Simulation summary

crystal & space group & system & functional & remark & surface energy [J m-2] \\
\hline
AlB2-type BaGa₂ (112̄0) surface & P6/mmm, No. 191 & thickness t = 8.7 Å & vdW-DF-cx & doubtful: it includes the strain energy of another functional's geometry & 0.98 \\
IrGa2O6 & Pnnm & (010) surface, 10.3 Å film & HSE06 hybrid DFT & doubtful: it includes the strain energy of another functional's geometry & 1.16 \\
scheelite-type BaMoO4 & I41/a & (001) surface, 12.6 Å film & r2SCAN meta-GGA & - & 0.43 \\
V₂CSn MAX phase (112̄0) surface & - & thickness t = 4.6 Å & r2SCAN meta-GGA & - & 2.11 \\
monoclinic Ge1 Pt5 (110) surface & C2/m, No. 12 & thickness t = 8.9 Å & HSE06 hybrid DFT & doubtful: it includes the strain energy of another functional's geometry & 1.59 \\
Ni3CuAl2 & P4/mmm & (110) surface, 8.2 Å film & PET-OMat-S (machine-learned potential) & - & 1.64 \\
cubic Ba2 In1 Zn1 (110) surface & Fm3̄m, No. 225 & thickness t = 8.7 Å & HSE06 hybrid DFT & doubtful: it includes the strain energy of another functional's geometry & 0.45 \\
tetragonal Cu4 Sc1 Zr3 (110) surface & P4/mmm, No. 123 & thickness t = 4.5 Å & optB88-vdW & doubtful: it includes the strain energy of another functional's geometry & 1.66 \\
tetragonal ordered Hf₀.₅Ti₁.₅P (100) surface & I4mm, No. 107 & thickness t = 5.4 Å & HSE06 hybrid DFT & doubtful: it includes the strain energy of another functional's geometry & 2.14 \\
Zr6IrCu5 & Cmmm & (010) surface, 6.8 Å film & PET-OMat-S (machine-learned potential) & doubtful: the cells may differ in a second way, such as a distortion that only some of them made, so their differences needn't come from the stated change & 1.53 \\
rhombohedral Cd3 S2 Te3 Zn2 (112̄0) surface & R3m, No. 160 & thickness t = 4.3 Å & GAM & doubtful: it includes the strain energy of another functional's geometry & 0.08 \\
Ga5P3As2 & Cm & (010) surface, 7.8 Å film & MACE-MPA-0 (machine-learned potential) & - & 0.65 \\
CaNiAgGe & P4/nmm & (101) surface, 11.0 Å film & optB86b-vdW & doubtful: it includes the strain energy of another functional's geometry & 0.74 \\
monoclinic Ge2 Pt4 Sr3 (110) surface & C2/m, No. 12 & thickness t = 7.9 Å & GGA-PBEsol & - & 0.99 \\
tetragonal Ag4 Ni1 Sc5 (110) surface & P4/mmm, No. 123 & thickness t = 4.6 Å & HSE06 hybrid DFT & doubtful: it includes the strain energy of another functional's geometry & 1.17 \\
Mg2Ag3In & P-3m1 & (11-20) surface, 7.0 Å film & PET-MAD-S 1.6 (machine-learned potential) & - & 0.82 \\
tetragonal Al1 Pt1 Ru1 Ti1 (110) surface & P4mm, No. 99 & thickness t = 11.1 Å & MS1 & doubtful: it includes the strain energy of another functional's geometry & 1.80 \\
BaMnP2S8 & P-3 & (10-10) surface, 10.0 Å film & DFT-LDA & doubtful: it includes the strain energy of another functional's geometry & 0.68 \\
orthorhombic Co1 Sn1 Y1 (100) surface & Pnma, No. 62 & thickness t = 3.6 Å & r²SCAN+rVV10 & - & 1.41 \\
tetragonal Au4 Ca1 Pd2 (101) surface & I4/mmm, No. 139 & thickness t = 12.7 Å & HSE06 hybrid DFT & doubtful: it includes the strain energy of another functional's geometry & 1.03 \\
trigonal Pd2 Se6 Te1 (112̄0) surface & P3̄1m, No. 162 & thickness t = 6.7 Å & HSE06 hybrid DFT & doubtful: it includes the strain energy of another functional's geometry & -0.06 \\
orthorhombic SrSnO3 & Pnma & (001) surface, 11.4 Å film & HSE06 hybrid DFT & - & 1.28 \\
tetragonal Bi4 Sc5 Se1 (001) surface & I4/mmm, No. 139 & thickness t = 14.6 Å & vdW-DF2 & doubtful: it includes the strain energy of another functional's geometry & 0.41 \\
monoclinic Ga1 La2 Pt1 (010) surface & P2₁/m, No. 11 & thickness t = 8.6 Å & GGA-PBEsol & - & 0.99 \\